DFT results

According to PBEsol+DMFT, MnZn12 in Im-3 has a highest long-lived on-site d-electron moment in the paramagnetic (PM) phase of 2.024 μ_B and a largest instantaneous d-shell moment m_inst of 2.606 μ_B.
At the PBEsol+DMFT level, Ir2NiSi6 in P-3m1 shows a highest long-lived on-site d-electron moment in the paramagnetic (PM) phase of 0.019 μ_B, a largest instantaneous d-shell moment m_inst of 0.981 μ_B and a quasiparticle mass renormalization of 1.013.
According to PBEsol+DMFT, CuNiSb in F-43m has a highest long-lived on-site d-electron moment in the paramagnetic (PM) phase of 0.053 μ_B, a largest instantaneous d-shell moment m_inst of 0.942 μ_B and a quasiparticle mass renormalization of 1.151.
At the PBEsol+DMFT level, 3R-MoSe2 in R3m (+0.5% uniaxial strain along [1-100]) shows a highest long-lived on-site d-electron moment in the paramagnetic (PM) phase of 0.000 μ_B and a largest instantaneous d-shell moment m_inst of 1.750 μ_B.
At the PBEsol+DMFT level, NiAg2SnTe4 in I-42m shows a highest long-lived on-site d-electron moment in the paramagnetic (PM) phase of 0.362 μ_B, a largest instantaneous d-shell moment m_inst of 1.032 μ_B and a quasiparticle mass renormalization of 1.506.
According to PBEsol+DMFT, Mn4Fe2GeSi in P-4m2 has a highest long-lived on-site d-electron moment in the paramagnetic (PM) phase of 2.738 μ_B and a largest instantaneous d-shell moment m_inst of 3.078 μ_B.
According to PBEsol+DMFT, manganese boride (Mn2B) in I4/mcm, tetragonal (under biaxial strain of -1% in the (100) plane) has a highest long-lived on-site d-electron moment in the paramagnetic (PM) phase of 0.319 μ_B, a largest instantaneous d-shell moment m_inst of 1.962 μ_B and a quasiparticle mass renormalization of 1.433.
At the PBEsol+DMFT level, intermetallic VRuNiAu in Pmmm, orthorhombic shows a highest long-lived on-site d-electron moment in the paramagnetic (PM) phase of 0.451 μ_B, a largest instantaneous d-shell moment m_inst of 1.932 μ_B and a quasiparticle mass renormalization of 1.506.
According to PBEsol+DMFT, W3MoSe8 in P-6m2 (-2.4% biaxial strain in the (0001) plane) has a highest long-lived on-site d-electron moment in the paramagnetic (PM) phase of 0.076 μ_B and a largest instantaneous d-shell moment m_inst of 1.748 μ_B.